DFT results

Compound & Symmetry & System & Functional & Remark & Result & experiment \\
\hline
wurtzite gallium arsenide (10$\bar{1}$0) surface & P6$_3$mc & 17.5 Å slab & DFT-LDA & doubtful: it includes the strain energy of another functional's geometry & surface energy per unit area 0.70 J/m2 & GaAs (zinc-blende, F-43m): surface energy = 0.86 J/m² ((110) face) \\
silver bismuth sulfide (11$\bar{2}$0) surface & R$\bar{3}$m & 4.0 Å slab & PW91 & - & valence band maximum below the vacuum level 4.88 eV & - \\
MoWS$_2$Te$_2$ & Cm & atomically thin sheet, number of layers: 2 & r²SCAN+rVV10 & - & valence band maximum below the vacuum level 5.12 eV & - \\
AlGa$_2$PSb$_2$ & P3m1 & - & TPSS & - & DOS near E$_F$ (about ±0.4 eV) 0.053 states/eV per atom & - \\
ZnCu$_2$Zr$_3$ & Fd$\bar{3}$m & neutral O at an interstitial site, calculated in a cell of 24 atoms & revTPSS & - & DOS near E$_F$ (about ±0.4 eV) 0.939 states/eV per atom & - \\
Zn$_6$Se$_2$STe$_3$ & P31m & - & PBE0 & - & theoretical band gap 2.16 eV & - \\
CrNaSSe & R3m & - & DFT (PBE) & - & largest on-site spin moment 2.811 μB & - \\
ordered Hf$_{0.5}$Ti$_{0.5}$O$_2$ (100) surface & I$\bar{4}$m2 & 5.8 Å slab & PBE+U & doubtful: the cells may differ in a second way, such as a distortion that only some of them made, so their differences needn't come from the stated change & valence band maximum below the vacuum level 6.44 eV & - \\
orthorhombic bismuth selenide (100) surface & - & 5.8 Å slab & r2SCAN meta-GGA & - & CBM depth below vacuum 4.45 eV & - \\
In$_3$P$_2$As (11$\bar{2}$0) surface & P3m1 & 4.2 Å slab & PBE+D3 & - & theoretical min. direct gap 1.811 eV & - \\
Pb3SSeTe & P3m1, trigonal & (11-20) face, 8.7 Å film & PW91 & doubtful: it includes the strain energy of another functional's geometry & surface energy per unit area 0.25 J/m2 & - \\
cobalt chromite & I4$_1$/amd & In substitutional on Co, 1/4 substitution & DFT (PBEsol) & - & substitutional energy -0.07 eV & - \\
BaSrBiSb5 & P4/mmm & - & DFT (PBE) & - & ΔH$_f$ -0.49 eV atom⁻¹ & - \\
cubic spinel germanium nitride & - & - & DFT (PBE) & - & volume per atom 10.3 Å³ per atom & - \\
SnTiSe$_4$ & C2/m & atomically thin sheet, 1L nanosheet & PET-OMat-S (machine-learned potential) & doubtful: it includes the strain energy of another functional's geometry & ΔH$_f$ -0.67 eV atom⁻¹ & - \\
PtSnSe$_4$ & C2/m & atomically thin sheet, 1L nanosheet & PBE+D3(BJ) & - & theoretical band gap 0.81 eV & - \\